Simulation summary

r²SCAN+rVV10 run on TaOF3 [P42/mnm, no. 136] finished: electron DOS effective mass = 2.1 m₀, conduction band effective density of states Nc at 300 K = 7.6e+19 cm⁻³, gap to the next-higher conduction band = 0.00 eV, effective mass (holes) = 1.8 m₀, valence-band density-of-states effective mass = 16 m₀, effective DOS Nv (T = 300 K) = 1.5e+21 cm⁻³
r²SCAN run on TiW2Mn [F-43m, no. 216] finished: imaginary part of the dielectric constant due to interband transitions at 0.5 eV = 71, imaginary part of the dielectric constant due to interband transitions at 0.75 eV = 68, imaginary part of the dielectric constant due to interband transitions at 1 eV = 58, imaginary part of the dielectric constant due to interband transitions at 1.25 eV = 49, imaginary part of the dielectric constant due to interband transitions at 1.5 eV = 45, imaginary part of the dielectric constant due to interband transitions at 2 eV = 30
r²SCAN run on Ba2NiRhGa6 [R-3m] finished: imaginary part of the dielectric constant due to interband transitions at 3 eV = 14, imaginary part of the dielectric constant due to interband transitions at 5 eV = 5.7
r²SCAN run on MgCuAs [P4/nmm, no. 129] finished: average Bader charge of Mg = 1.64 e, average Bader charge of Cu = -0.04 e, average Bader charge of As = -1.60 e
r²SCAN run on ZrTiRh4Zn2 [P4/mmm, no. 123] finished: optical absorption per unit volume of a small spherical particle in water between 400 and 700 nm = 11 μm²/μm³, optical absorption per unit volume of a small spherical particle in water between 700 and 1350 nm = 4.4 μm²/μm³
r²SCAN run on Mg2Ni2Al3 [C2/m, no. 12] finished: imaginary part of the dielectric constant due to interband transitions at 3 eV = 18, imaginary part of the dielectric constant due to interband transitions at 5 eV = 5.9
r²SCAN+U run on Li4FeSi2O7 [Cc] finished: average Bader charge of Li = 0.90 e, average Bader charge of Fe = 1.41 e, average Bader charge of Si = 3.30 e, average Bader charge of O = -1.66 e
r²SCAN+rVV10 run on Na2SrOsCl8 [P2/m, no. 10] finished: electron effective mass along a direction 6° from [10−1] = 24 m₀
r²SCAN+rVV10 run on Rb2USe3 [C2/m, no. 12] finished: largest magnetic moment from the spin density integrated over an atomic sphere = 2.08 Bohr magnetons
r²SCAN run on W2AlSi3 [P4mm, no. 99] finished: DOS(EF) = 0.32 per eV per atom
r²SCAN+U run on Li2NiF4 [Imma] finished: electron DOS effective mass = 14 m₀, conduction band effective density of states Nc at 300 K = 1.3e+21 cm⁻³, energy distance to the next-lowest conduction band with the same spin orientation = 0.00 eV, effective mass (holes) = 24 m₀, valence-band density-of-states effective mass = 18 m₀, effective DOS Nv (T = 300 K) = 2e+21 cm⁻³
r²SCAN+rVV10 run on RbCH4 [Pnma, no. 62] finished: optical reflectivity R at 450 nm = 16 %, optical reflectivity R at 550 nm = 65 %, optical reflectivity R at 633 nm = 81 %, optical reflectivity R at 650 nm = 82 %